{"formula": "Al6As5Sb", "sg": "Pmm2", "case": "neutral vacant aluminum site (Va_{Al}) (site 2 of 4), 48 atoms per supercell, pure elements as reference", "xc": "DFT (PBEsol)", "E_form [eV]": 3.91}
{"formula": "Sn3Ge4Si5", "sg": "Pm", "case": "neutral vacant silicon site (Va_{Si}) (site 5 of 5), 24 atoms per supercell, pure elements as reference", "xc": "DFT (PBEsol)", "E_form [eV]": 1.29}
{"formula": "LaThPt4Si4", "sg": "C2/m", "case": "neutral interstitial oxygen atom (O_{i}), 30 atoms per supercell, pure elements as reference", "xc": "DFT (r2SCAN)", "E_form [eV]": -3.11}
{"formula": "HfVSi2O7", "sg": "C2", "case": "neutral He interstitial, 33-atom cell, from the pure elements", "xc": "hybrid DFT (HSE06)", "E_form [eV]": 0.67}
{"formula": "HfCrAlC", "sg": "P-6m2", "case": "neutral vacant hafnium site (Va_{Hf}), 32 atoms per supercell, pure elements as reference", "xc": "DFT (PBEsol)", "E_form [eV]": 4.08}
{"formula": "La14YAl", "sg": "P4/mmm", "case": "neutral vacant lanthanum site (Va_{La}) (site 3 of 5), 32 atoms per supercell, pure elements as reference", "xc": "mBEEF", "remark": "doubtful: it includes the strain energy of another functional's geometry", "E_form [eV]": 1.40}
{"formula": "SrPdGe3", "sg": "I4mm", "case": "neutral Xe interstitial, 25-atom cell, from the pure elements", "xc": "r²SCAN+D3(BJ)+SOC", "remark": "doubtful: it includes the strain energy of another functional's geometry", "E_form [eV]": 7.31}
{"formula": "La6Rh2CoAu", "sg": "R3", "case": "neutral vacant rhodium site (Va_{Rh}) (next to 1 Au and 6 La), 30 atoms per supercell, pure elements as reference", "xc": "WC", "remark": "doubtful: it includes the strain energy of another functional's geometry", "E_form [eV]": 1.64}
{"formula": "Cu6TaVTe8", "sg": "P-4m2", "case": "neutral Te vacancy (next to 3 Cu and 1 V), 32-atom cell, from the pure elements", "xc": "vdW-DF-C09", "remark": "doubtful: it includes the strain energy of another functional's geometry", "E_form [eV]": 2.74}
{"formula": "Sc2Co3Al", "sg": "R-3m", "case": "neutral antisite cobalt on the aluminum sublattice (Co_{Al}), 24 atoms per supercell, pure elements as reference", "xc": "DFT (PBEsol)", "E_form [eV]": 0.37}
{"formula": "Zr5C4N", "sg": "C2/m", "case": "neutral vacant carbon site (Va_{C}) (site 2 of 2), 30 atoms per supercell, pure elements as reference", "xc": "r²SCAN+D3(BJ)", "E_form [eV]": 1.50}
{"formula": "ZrTi3N2", "sg": "Amm2", "case": "neutral Ti-on-Zr antisite, 24-atom cell, from the pure elements", "xc": "MACE-MPA-0 (machine-learned potential)", "E_form [eV]": -0.17}
{"formula": "CaCu6As2", "sg": "P4/mmm", "case": "neutral native arsenic interstitial (As_{i}), 36 atoms per supercell, pure elements as reference", "xc": "optPBE-vdW", "remark": "doubtful: it includes the strain energy of another functional's geometry", "E_form [eV]": 1.73}
{"formula": "NbPtGe", "sg": "P-6m2", "case": "neutral antisite platinum on the germanium sublattice (Pt_{Ge}), 36 atoms per supercell, pure elements as reference", "xc": "hybrid DFT (HSE06)", "remark": "doubtful: it includes the strain energy of another functional's geometry", "E_form [eV]": -1.15}
{"formula": "Ba2NiGe", "sg": "R3m", "case": "neutral vacant germanium site (Va_{Ge}), 28 atoms per supercell, pure elements as reference", "xc": "optPBE-vdW", "remark": "doubtful: it includes the strain energy of another functional's geometry", "E_form [eV]": 2.05}
{"formula": "TaPt2S3Se3", "sg": "P3m1", "case": "neutral interstitial oxygen atom (O_{i}), 36 atoms per supercell, pure elements as reference", "xc": "SevenNet-0 (machine-learned potential)", "remark": "doubtful: it includes the strain energy of another functional's geometry", "E_form [eV]": -0.07}